Calculated properties

We ran ωB97M-V/SMD//B3LYP-D4 on the first intermediate on the HF2⁻ route, with NH4⁺, for aqueous cleavage of the Ge–Si bond of GeH(OH)2–SiH3 (cluster model of SiGe) (3 further explicit waters, etchant at 1 mol/L, its parts already together, associative path; at this point: adduct) and found that its Wiberg bond index (WBI) for the Ge-Si bond to the departing group is 0.94, its net atomic charge of the germanium centre from intrinsic atomic orbitals is 1.04 e, its IAO charge on the leaving Si is 0.40 e and its WBI(Ge–F, new bond) is 0.36.